Simulation summary

When the reaction O-Ni(acac)* + N2H4 → O-Ni(NHNH2)* + Hacac (co-reactant's ligand exchange; following O-H* + Ni(acac)2 → O-Ni(acac)* + Hacac; the grafted Ni is bonded to one O and one OH of the surface) on α-cristobalite SiO₂(101) terminated by 4.9 non-geminal single silanol groups per nm² (1.63 nm² cell) is calculated with transition-state theory on ωB97M-V//r2SCAN+rVV10 (remark: r2SCAN+rVV10 missed its lab check on barriers; a spin crossing wasn't calculated; the products lie above the transition state), the log10(k/s⁻¹) from the adsorbed state at 300 °C is 2.8 and the log10(k/s⁻¹) from the adsorbed state at 400 °C is 4.4. We ran transition-state theory on r2SCAN+rVV10 on the reaction ZrCl4 → ZrCl3* + Cl* (dissociative adsorption) on clean Ge(100)-p(2×2) with buckled dimers (1.28 nm² cell) (remark: this method missed its lab check on barriers) and found that its log10(k/s⁻¹) from the adsorbed state at 100 °C is 10.3, its log10(k/s⁻¹) from the adsorbed state at 200 °C is 10.8, its log10(k/s⁻¹) from the adsorbed state at 300 °C is 11.1 and its log10(k/s⁻¹) from the adsorbed state at 400 °C is 11.4.